Crystal; Space group; Case; Functional; Remark; Result
stage-1 RbC₈; -; +2.4% uniaxial strain along [010], other dimensions held; revPBE; doubtful; DOS near EF (about ±0.4 eV) 0.184 states/eV per atom
YTaFe4; P-6m2; spins ferromagnetic; LDA; -; "DOS near EF (about ±0.4 eV) 1.167 states/eV per atom; DOS spin polarization near EF -11.12 %; largest atomic spin magnetic moment 1.684 μ_B"
Cu₁₁Ni; P6̄m2; -; r²SCAN; doubtful; DOS near EF (about ±0.4 eV) 0.405 states/eV per atom
MnVO4; P21/c; +0.8% biaxial strain in the (010) plane; WC; -; "DOS near EF (about ±0.4 eV) 0.337 states/eV per atom; DOS spin polarization near EF 60.53 %; largest atomic spin magnetic moment 3.023 μ_B"
Ni₄Sb₃S₅; R3; on the lattice of Ni4As3S5; SCAN; -; DOS near EF (about ±0.4 eV) 0.472 states/eV per atom
Li₂SrNb₂S₇; I4/mmm; -; PBEsol; -; DOS near EF (about ±0.4 eV) 0.232 states/eV per atom
Hf₃Al₃C₅; P6₃/mmc; at 4 GPa; PBE; -; DOS near EF (about ±0.4 eV) 0.082 states/eV per atom
RuCo₂NiSi₈; P4/mmm; -; PBEsol; -; DOS near EF (about ±0.4 eV) 0.340 states/eV per atom
RuCo₃PtSi₁₀; Cm; at 12 GPa; rev-vdW-DF2; -; DOS near EF (about ±0.4 eV) 0.236 states/eV per atom
Hg-1223 (HgBa₂Ca₂Cu₃O₈); -; +2.4% uniaxial strain along [100]; PBEsol; doubtful; DOS near EF (about ±0.4 eV) 0.154 states/eV per atom
In₅AlN₃As₃; Cm; +2.25% uniaxial strain along [010]; PBE; -; "DOS near EF (about ±0.4 eV) 0.058 states/eV per atom; total energy per atom referenced to zero strain 2.626 meV atom⁻¹; longitudinal stress in uniaxial tension (+) or compression (−) 1.941 GPa"
NbTi₃O₈; C2/m; -2.4% biaxial strain in the (001) plane; PBEsol; doubtful; DOS near EF (about ±0.4 eV) 0.331 states/eV per atom
Zr5CuSn3; P63/mcm; +1.5% uniaxial strain along [0001]; PBEsol; -; "DOS near EF (about ±0.4 eV) 0.787 states/eV per atom; total energy per atom referenced to zero strain 2.663 meV atom⁻¹; longitudinal stress in uniaxial tension (+) or compression (−) 2.805 GPa"
TaNbMo₂S₈; Pm; -3.6% uniaxial strain along [010]; r²SCAN+D3(BJ); -; "DOS near EF (about ±0.4 eV) 0.462 states/eV per atom; total energy per atom referenced to zero strain 16.93 meV atom⁻¹; longitudinal stress in uniaxial tension (+) or compression (−) -8.377 GPa"
TaMo₃Se₈; P6̄m2; -0.8% biaxial strain in the (0001) plane; GFN1-xTB (tight binding); -; "DOS near EF (about ±0.4 eV) 0.286 states/eV per atom; total energy per atom referenced to zero strain 1.201 meV atom⁻¹; average in-plane stress (σxx + σyy)/2 (tensile > 0) -1.301 GPa"
ZrTa₂C₃; P2₁/m; -; PBE; -; DOS near EF (about ±0.4 eV) 0.287 states/eV per atom